Calculations on Mn4GeSe2 (space group I4/mmm) with derived from the RPA on the spins' coupling (on r²SCAN+U's orbitals) yield a RPA energy of the ferromagnetic state relative to the most stable antiparallel order of 398 meV per magnetic atom.